Calculated properties

β-gallium oxide, Li<sub>i</sub>-N<sub>O</sub> complex, q = 0, 4-fold coordinated O site, host O–Ga bond lengths 1.87–2.07 Å by DFT (r2SCAN) → net atomic charge from Bader analysis for one Ga atom 3.8 Å from the center of the defect 1.89 e, net atomic charge from Bader analysis for one O atom 4.1 Å from the center of the defect -1.30 e
hydroxylated α-cristobalite SiO<sub>2</sub>(101) (single silanols, 4.9 OH/nm²), Ga atom (in C2H6GaO3; bonded to O and C, and to 2 O of the surface) of the adsorbed product of the step O-GaMe2* + O3 → O-GaMe(OOOMe)* (earlier: GaMe3 binds at O-H and loses Me as CH4), surface coverage 0.61 nm⁻² by r2SCAN on r2SCAN+rVV10 geometries (remark: the product may have lower forms) → net Bader charge of the gallium atom in the ground state 1.68 e, net Bader charge of the core-ionized gallium atom, core-hole charge included 2.04 e, Bader electrons gained by the adsorbate upon core-hole creation (overestimates the charge transfer) 0.24
Ge(100)-(2×1) with two H atoms per dimer, one at each end, Ga atom (in C2H6Ga; bonded to 2 C, and to Ge of the surface) of the adsorbed product of the step Ge-H* + GaMe3 → Ge-GaMe2* + CH4, surface coverage 0.78 nm⁻² by r2SCAN on r2SCAN+rVV10 geometries (remark: the product may have lower forms) → net Bader charge of the gallium atom in the ground state 1.00 e, net Bader charge of the core-ionized gallium atom, core-hole charge included 1.03 e, Bader electrons gained by the adsorbate upon core-hole creation (overestimates the charge transfer) 0.65
adsorbate-free Rh(111), Ga atom (bonded to 3 Cl, and to Rh of the surface) of intact adsorbed GaCl3, surface coverage 1.01 nm⁻² by r2SCAN on r2SCAN+rVV10 geometries (remark: at best metastable, as a reacted form is lower) → net Bader charge of the gallium atom in the ground state 1.24 e, net Bader charge of the core-ionized gallium atom, core-hole charge included 1.31 e, Bader electrons gained by the adsorbate upon core-hole creation (overestimates the charge transfer) 0.87
orthorhombic dimolybdenum carbide (Pbcn), vacancy-mediated migration of Ga, replacing molybdenum, paired with a molybdenum vacancy, with a < c < b by DFT (r2SCAN) → QTAIM (Bader) net atomic charge of Ga at the saddle point 0.70 e, magnetic moment of Ga at the transition state 0 μ_B, saddle-point relaxation volume -2.5 Å³, minimum Ga-C distance at the transition state 2.12 angstrom, minimum Ga-Mo distance at the transition state 2.66 angstrom
wurtzite gallium nitride, Be<sub>i</sub>-Mg<sub>Ga</sub> complex, net charge +1 e by DFT (r2SCAN) → mean Bader charge per atom for 2 Ga atoms lying 3.2 Å from the defect center 1.62 e, net atomic charge from Bader analysis for one Ga atom 3.7 Å from the center of the defect 1.60 e, mean Bader charge per atom for 2 Ga atoms lying 3.9 Å from the defect center 1.61 e, net atomic charge from Bader analysis for one Ga atom 4.0 Å from the center of the defect 1.61 e, net atomic charge from Bader analysis for one Ga atom 4.7 Å from the center of the defect 1.62 e
hydroxylated monoclinic HfO2(-111), with 2.3 terminal OH and 2.3 bridging OH per nm², Ga atom (in C2H6GaO; bonded to O and C, and to 2 O of the surface) of the adsorbed product of the step O-GaEt2* + H2O → O-GaEt(OH)* + C2H6 (earlier: GaEt3 binds at O-H and loses Et as C2H6), coverage 0.76 per nm² by r2SCAN on r2SCAN+rVV10 geometries (remark: the product may have lower forms) → net Bader charge of the gallium atom in the ground state 1.66 e, net Bader charge of the core-ionized gallium atom, core-hole charge included 2.01 e, Bader electrons gained by the adsorbate upon core-hole creation (overestimates the charge transfer) 0.31
bixbyite In2O3 (Ia-3), Ga on In's site next to Ti on In's site, charge +1, on the In site with 6 O at 2.13 to 2.23 Å, atom: Ga with 5 O at 1.97 to 2.06 Å, part of the defect by DFT (r2SCAN) → net Bader charge on Ga in the ground state 1.93 e